When YRh3Si2 [No. 191] is calculated with HSE06 + SOC, the equilibrium electron-hole pair density of the undoped crystal at 300 K is 8.4e+21 cm^-3, the equilibrium electron-hole pair density of the undoped crystal at 600 K is 8.5e+21 cm^-3 and the equilibrium electron-hole pair density of the undoped crystal at 900 K is 8.6e+21 cm^-3.